DFT-r2SCAN gives the (001) surface of MnCoGa2 [P4/mmm] (ending in Mn over Ga and, on the other side, ending in Ga over Co) a mean surface energy of 1.62 J/m² and a mean tensile surface stress averaged over directions of -0.8 N/m.
DFT-HSE06 gives the point defect Ni_{i} in t-zirconia (remark: further charges may be stable) a transition level above valence band (+4/+3) of 1.25 eV, a transition level below conduction band (+4/+3) of 4.47 eV, a transition level above valence band (+3/+2) of 1.33 eV, a transition level below conduction band (+3/+2) of 4.39 eV, a transition level above valence band (+2/+1) of 3.55 eV and a transition level below conduction band (+2/+1) of 2.18 eV.
DFT-r2SCAN gives the (10-11) surface of Er(OH)3 [P63/m] (ending in half a plane of H over O, half a plane of H and O, from the bulk band edges) (remark: 4f levels left out) an electron affinity of 0.89 eV.
r2SCAN+rVV10 predicts that CaAu2GeS4 [I222, No. 23] has a layer thickness between outermost nuclei of 2.76 Å, a layer spacing in the crystal of 4.23 Å and a shortest contact between layers of 3.23 Å.
r2SCAN+rVV10 predicts that Ca2RhB [C2/m, No. 12] has a nearest neighbours (B–B) of 1.71 Å, a nearest neighbours (Rh–B) of 2.06 Å, a nearest neighbours (Ca–B) of 2.85 Å and a nearest neighbours (Ca–Rh) of 2.88 Å.
DFT-r2SCAN predicts that the (001) surface plane of Y3Co [Pnma, No. 62] (outermost layer Co, subsurface Y) has a tensile surface stress averaged over directions of -0.3 N/m.
DFT-HSE06 predicts that the (132) surface plane of MgZn2O3 [Imm2, No. 44] (outermost layer MgZn2O3, subsurface MgZn2O3, from the bulk band edges) has an ionization potential of 6.79 eV.
r2SCAN+rVV10 with HSE06 band edges gives interstitial Te in Hg2BeTe3 [Cmc21] (in the growth that favours it most) a formation energy with Fermi level in mid gap of 1.93 eV.
r2SCAN with HSE06 band edges predicts that Al vacancy in Al2SiO5 [Pnnm] (site 4e at 0 0 0.24, in the growth that favours it most) has a formation energy with Fermi level in mid gap of 3.04 eV.
DFT-r2SCAN predicts that the (103) surface of Sr4In2N [I41/amd] (ending in 2 Sr over In) has a work function of 2.60 eV.
r2SCAN with HSE06 band edges gives the point defect La_{Sr} in SrCa3Hf4O12 [Pm, No. 6] (at the allowed chemical potentials that minimize its formation energy) (remark: further charges may be stable) a formation energy with Fermi level in mid gap of -1.83 eV.
DFT-r2SCAN predicts that the (20-1) surface plane of Cu2HgIn2S5 [Cm, No. 8] (outermost layer a half layer of Cu, subsurface S and Cu and, on the other side, outermost layer a half layer of Cu, subsurface S) has a mean surface energy of 0.44 J/m² and a mean tensile surface stress averaged over directions of -0.3 N/m.